Computed values

crystal	symmetry	case	method	result
3R-WS2	R3m	-	PBE+D3(BJ)	softest optical mode frequency at q = 0 (negative if unstable) 295.6 cm⁻¹
MgSnO<sub>3</sub>	R32, #155	-	rigid-ion Morse (force field)	softest optical mode frequency at q = 0 (negative if unstable) 182.1 cm⁻¹
Al2AsBi	R3m	on the lattice of Al2AsSb	DFT (PBEsol)	softest optical mode frequency at q = 0 (negative if unstable) 38.39 cm⁻¹
LaCuOSe	P4/nmm, #129	-	DFT (PBE)	softest optical mode frequency at q = 0 (negative if unstable) 49.73 cm⁻¹; mean electronic dielectric constant ε<sub>∞</sub> 8.125; mean long-wavelength refractive index 2.850
TaNbP2	P-6m2	-	DFT (PBEsol)	softest optical mode frequency at q = 0 (negative if unstable) 189.0 cm⁻¹
GaAlPAs	R3m, #160	-1% biaxial strain in the (11-20) plane	DFT (PBEsol)	softest optical mode frequency at q = 0 (negative if unstable) 76.13 cm⁻¹
Cu<sub>3</sub>PSb	Pmm2, #25	-	DFT (PBE)	softest optical mode frequency at q = 0 (negative if unstable) 61.30 cm⁻¹
LaYCu<sub>2</sub>Sb<sub>4</sub>	P4mm, #99	-	DFT-LDA	softest optical mode frequency at q = 0 (negative if unstable) 31.81 cm⁻¹